DFT results

HSE06 hybrid DFT predicts that Ca5Mn2O7 in R-3m has a lowering of the HSE06 energy gap when all spins are set parallel of 1.03 eV and a HSE06 energy gap of the FM spin configuration of 2.85 eV.

HSE06 hybrid DFT predicts that rubidium magnesium chromium fluoride (Rb2MgCrF6) in No. 123 has a lowering of the HSE06 energy gap when all spins are set parallel of 1.41 eV and a HSE06 energy gap of the FM spin configuration of 2.25 eV.